DFT results

When the (001) surface of m-phase (P21/c) Hf0.5Zr0.5O2 (with water at a chemical potential of -1.0 eV from a free molecule's energy at 0 K, lowest termination found) is calculated with r2SCAN+rVV10 (remark: not checked against measurements), the water coverage is 7.5 H2O per nm².
When the (111) surface of non-polar orthorhombic (Pbcn) ZrO2 (with water at a chemical potential of -1.5 eV from a free molecule's energy at 0 K, lowest termination found) is calculated with r2SCAN+rVV10 (remark: not checked against measurements; the Pbcn crystal isn't quite a minimum), the water coverage is 4.1 H2O per nm².